Calculated properties

We ran GW (G0W0 from r2SCAN) on ordered Sn$_{0.25}$Si$_{0.75}$ (space group Pmmn, orthorhombic) (under biaxial strain of -2.25% in the (010) plane, other dimensions fixed) and found that its calculated minimum direct band gap is 0.783 eV. We ran HSE06 hybrid DFT on Cd$_3$Mg$_2$S$_4$Se (space group Imm2, orthorhombic) (lattice fixed to that of Mg$_2$Zn$_3$S$_4$Se) and found that its calculated minimum direct band gap is 3.158 eV. We ran HISS on ZnCd$_2$Hg$_3$Te$_6$ (zinc cadmium mercury telluride) (space group P3m1, trigonal) and found that its calculated minimum direct band gap is 0.878 eV. When ordered Hf$_{0.75}$Zr$_{0.25}$O$_2$ (space group C2/m, monoclinic) is calculated with HSE06 hybrid DFT, the calculated minimum direct band gap is 5.392 eV.